GaInP2 [P3m1], neutral In vacancy (V_In), 36 atoms per supercell, pure elements as reference / r2SCAN (remark: doubtful) / E_form 4.17 eV